DFT results

* Mo₃Ru (#10): DFT (r2SCAN) mean atomic volume 15.1 Å3/atom
* BaCaZn₂Al₂ (#164): AM05 density of states within about 0.2 eV of the Fermi energy 0.476 states/eV per atom
* Cs₂Pd₃Se₄ (#69): hybrid DFT (HSE06) mean atomic volume 30.3 Å3/atom
* Zn₄OTe₃ (#215), +1.5% isotropic strain within the (001) plane: PET-OMAD-S (machine-learned potential) min. optical phonon freq. at Γ (imag. as negative) 62.43 cm-1